First-principles data

crystal  symmetry  theory  remark  result
Y2Ru3Si  R-3m  r²SCAN  -  mean Ru spin moment together with the spin it induces in its surroundings 0.46 Bohr magnetons
Ti3Cr2Ge3  P6_3/mcm  r²SCAN  -  mean Cr spin moment together with the spin it induces in its surroundings 2.11 Bohr magnetons
Ti2Co2Pt  P4/mbm  r²SCAN  -  mean Co spin moment together with the spin it induces in its surroundings 0.55 Bohr magnetons
MgNb2Co2  P4/mbm  r²SCAN  -  mean Co spin moment together with the spin it induces in its surroundings 0.59 Bohr magnetons
LaYFe2Si2  P4mm  r²SCAN  -  mean Fe spin moment together with the spin it induces in its surroundings 1.35 Bohr magnetons
Cu5Mn2O10  P-1  r²SCAN  -  mean Mn spin moment together with the spin it induces in its surroundings 1.73 Bohr magnetons
CoRh5S8  F-43m  r²SCAN  -  mean Co spin moment together with the spin it induces in its surroundings 2.09 Bohr magnetons
Co8IrS8  Fm-3m  r²SCAN  The state that began with all its spins parallel has lost its moments, and lies 1.9 meV per spin above this order in r2SCAN, which is far less than parallel spins do in the model. So its spins don't follow the model, and none of these values can be relied on  mean Co spin moment together with the spin it induces in its surroundings 0.38 Bohr magnetons